Computed values

Task: estimate the PET-OMat-S (machine-learned potential) result for CsRb4I5 in Immm, no. 71.
Answer: ΔEf -1.6 eV/atom

Task: estimate the r2SCAN meta-GGA result for HfCoGe in P-62m.
Answer: crystal density 11.32 g cm⁻³, average nearest-neighbour interatomic distance 2.548 Å, unit-cell parameter a 6.524 Å, c-axis lattice parameter 3.703 Å and average nearest-neighbor distance around Co (CN = 12) 2.771 Å

Task: estimate the HSE06 hybrid DFT result for the (110) surface of Hf4ZrCo5 in P4/mmm (8.8 Å film) (remark: doubtful).
Answer: net magnetic moment μ 0.3 μ_B/atom

Q: What does DFT (PBEsol) give for a neutral O vacancy (V_O) (site 1 of 2) in Ba6NO3F2 in C2/m, no. 12 (calculated in a cell of 36 atoms)?
A: The density of states within about 0.4 eV of the Fermi energy is 0.273 states/eV per atom.

Q: What does r2SCAN meta-GGA give for a (11-20)-oriented surface of Co2AgAl in P-6m2, no. 187 (8.0 Å thick)?
A: The net magnetic moment μ is 0.8 μ_B/atom.

Q: What does r²SCAN+SOC give for a (11-20)-oriented surface of BaThSb2 in R-3m, no. 166 (11.5 Å thick)?
A: The ionization potential (IP) is 3.5 eV.

Q: What does DFT (PBEsol) give for a (10-10)-oriented surface of Sc3Au2CuZn3 in P-62m, no. 189 (18.2 Å thick)?
A: The density of states within about 0.2 eV of the Fermi energy is 0.763 states/eV per atom.

Task: estimate the r2SCAN meta-GGA result for Hf substituting for Ta (site 3 of 3) in Ta5Ru3 in P4/mmm (1 in 20).
Answer: substitutional energy -0.6 eV